Simulation summary

MgGaN (P4/nmm) was studied in HSE, where its N(E) within ~0.4 eV of E<sub>F</sub> equals 0.056 states/eV per atom.